First-principles data

## tetragonal In2PdZr(110) slab (space group No. 123), 4.5-Å-thick slab
HISS results
remark: doubtful: it includes the strain energy of another functional's geometry
surface energy σ: 1.3 J/m2

## monoclinic CuSbSe3Sn (space group No. 11)
HISS results
calculated minimum direct band gap: 0.963 eV
directionally averaged hole effective mass (harmonic mean): 0.325 m_0